Simulation summary

crystal; system; theory; remark; result
a free-standing (111) film of 5 cation layers cut from polar orthorhombic (Pca21) ZrO2; polar axis c, with 3 HCl taken up on each face per 46 Å² cell; one-shot HSE06 on r2SCAN+rVV10 orbitals and geometries; "this method missed its lab check; it may have no barrier to the lower form; sensitive to the arrangement of H; only metastable; the k-mesh can miss a band edge"; "ionisation energy (from the bulk band edge, polarization's positive face) 7.83 eV; ionisation energy (from the bulk band edge, polarization's negative face) 9.84 eV"
Pmn21-HfO2 (polar orthorhombic) as a freestanding (101) slab 6 cation layers thick; indexed on a 3.4 × 5.1 × 3.8 Å cell, with 1 × (OH⁻ added on the positive face and H⁺ added on the negative face) per 26 Å² cell, faces named by its polarization as cut; r2SCAN+rVV10; "not checked against measurements; the film left that phase as it relaxed, and what it became depends on the search; sensitive to the arrangement of H; the k-mesh can miss a band edge"; "ionisation energy (polarization's positive face) 6.78 eV; ionisation energy (polarization's negative face) 6.35 eV; electron affinity (polarization's positive face) 3.00 eV; electron affinity (polarization's negative face) 2.57 eV; calculated band gap (counting any surface states) 3.78 eV"
unsupported 6-cation-layer Hf0.5Zr0.5O2 (100) slab cleaved from the monoclinic P21/c phase; alternately stacked Hf and Zr planes, 2 F replacing one O at a coverage of 2 substitution(s) per 27 Å² cell on each face; r2SCAN+rVV10; "not checked against measurements; the k-mesh can miss a band edge"; "ionisation energy (mean of both faces) 7.35 eV; electron affinity (mean of both faces) 3.22 eV; calculated band gap (counting any surface states) 4.13 eV"